Computed values

At the transition-state theory on r²SCAN+rVV10 level, the reaction [C6H6N]* + GaMe3 → Me* + [C6H6N]GaMe2 (GaMe3 = trimethylgallium) at a full inhibitor layer of aniline (bound by aniline → C6H6N* + ½ H2; 4.5 per nm²) on bare (100) face of TiN (supercell area 1.78 nm², p_gas = 10 Pa) (remark: not checked against measurements; a higher saddle may lie on the way; from a constrained structure, not a true saddle; with estimated vibrations) shows a log10 of the prefactor of the reaction from the adsorbed state in s⁻¹ (250 °C) of 10.0 and a log10 of the rate constant of the reaction from the adsorbed state in s⁻¹ (250 °C) of -12.5.
According to transition-state theory on r²SCAN+rVV10, the reaction [C4H9N]H* + HfCl4 → [C4H9N]HfCl3* + HCl at a full inhibitor layer of butylamine (bound by BuNH2 → C4H10N* + ½ H2; 6.1 per nm²) on W(110) (clean surface) (supercell area 1.48 nm², p_gas = 10 Pa) (remark: not checked against measurements; from a constrained structure, not a true saddle; with estimated vibrations) has a log10 of the prefactor of the reaction from the adsorbed state in s⁻¹ (250 °C) of 11.3.
At the transition-state theory on r²SCAN+rVV10 level, the reaction Ru(tmm)(CO)3 → Ru(tmm)(CO)2* + CO* (Ru(tmm)(CO)3 = tricarbonyl(trimethylenemethane)ruthenium) at a full inhibitor layer of butylamine (bound by BuNH2 → C4H10N* + ½ H2; 2.5 per nm²) on Ru(0001) (clean surface) (supercell area 1.57 nm², p_gas = 10 Pa) (remark: not checked against measurements; from a constrained structure, not a true saddle; the inhibitors move aside, over an unknown barrier; the rate leaves out the wait in a deeper state, so may be far too fast; the top may be a constrained point on the way into the layer; the top may be too high; with estimated vibrations) shows a log10 of the prefactor of the reaction from the adsorbed state in s⁻¹ (250 °C) of 12.8.